Computed values

* BiSBr (P-1): r²SCAN+D3(BJ) frequency of the highest optical mode at Γ in the computed cell 289.8 cm^-1
* Rh2Cl2IBr3 (P1): HSE06+D3 frequency of the highest optical mode at Γ in the computed cell 308.8 cm^-1, RhClI₂–RhClBr₂ mixing energy (C2/m endmembers as reference) 3.265 meV atom⁻¹
* GaIn₄BAs₆ (No. 8): r²SCAN frequency of the highest optical mode at Γ in the computed cell 571.7 cm^-1
* α-LiGaO₂: HSE06 frequency of the highest optical mode at Γ in the computed cell 600.2 cm^-1
* Ca4TiSiO8 (Cmmm): rigid-ion Morse (force field) frequency of the highest optical mode at Γ in the computed cell 959.0 cm^-1
* stannite Ag₂CoSnS₄, biaxial ε∥ = -1.6%, (100) plane: SevenNet-l3i5 (machine-learned potential) frequency of the highest optical mode at Γ in the computed cell 284.7 cm^-1, energy difference ΔE with respect to the unstrained lattice 1.472 meV atom⁻¹, average in-plane stress (σxx + σyy)/2 (tensile > 0) -0.631 GPa
* K3YI6 (R-3): HSE06 frequency of the highest optical mode at Γ in the computed cell 156.7 cm^-1
* Fe2Zn2OSe3 (C222): r²SCAN frequency of the highest optical mode at Γ in the computed cell 374.4 cm^-1, largest atomic spin magnetic moment 3.281 μB
* MnGaSi (No. 129): PET-OMat-S (machine-learned potential) frequency of the highest optical mode at Γ in the computed cell 446.9 cm^-1
* LaY₂CuO₆ (No. 6): PBEsol frequency of the highest optical mode at Γ in the computed cell 657.3 cm^-1
* Zn₃CdAs₄O₁₄ (No. 1): HSE06 frequency of the highest optical mode at Γ in the computed cell 976.7 cm^-1
* CdGa2SiO6 (R3): HSE06 frequency of the highest optical mode at Γ in the computed cell 763.4 cm^-1
* Cs2Pt3Se4 (Fmmm): SevenNet-l3i5 (machine-learned potential) frequency of the highest optical mode at Γ in the computed cell 261.5 cm^-1
* CaZnW₂O₈ (No. 82): PBEsol frequency of the highest optical mode at Γ in the computed cell 894.9 cm^-1
* Na₂SrBr₄ (No. 12): r²SCAN+D3(BJ)-ATM frequency of the highest optical mode at Γ in the computed cell 181.3 cm^-1
* Al₄HfTiO₁₀ (No. 38): SevenNet-l3i5 (machine-learned potential) frequency of the highest optical mode at Γ in the computed cell 847.6 cm^-1